DFT results

At the r2SCAN+rVV10 level, the reaction Ge-O-H* + AlMe3 → Ge-O-AlMe2* + CH4 (next cycle's ligand exchange; following O-H* + GeCl4 → O-GeCl3* + HCl and then O-GeCl3* + H2O → O-GeCl2(OH)* + HCl and then O-GeCl2(OH)* + H2O → O-GeCl(OH)2* + HCl and then O-GeCl(OH)2* + H2O → O-Ge(OH)3* + HCl; the grafted Ge is bonded to one O of the surface) on SiO2(101) (α-cristobalite, 4.9 single silanols/nm²) (slab area 1.63 nm² per cell) (remark: charges from the smooth valence density) shows a Bader charge of the reacting O atom at the transition state of -1.35 e, a Bader charge of the reacting H atom at the transition state of 0.53 e, a Bader charge of the reacting Al atom at the transition state of 2.32 e and a Bader charge of the reacting C atom at the transition state of -0.67 e.

According to r2SCAN+rVV10, the etch step *Hf + *OH + HCl(g) → *Hf-Cl + H2O(g) (HCl turning OH into H2O) on a-HfO2 with 6.7 OH/nm² (1.19 nm^2 surface supercell) (remark: one patch of a glass that a learned potential made; the saddle covers only a later part of the step) has a Bader charge of the reacting O atom at the transition state of -1.28 e, a Bader charge of the reacting Cl atom at the transition state of -0.73 e and a Bader charge of the reacting H atom at the transition state of 0.60 e.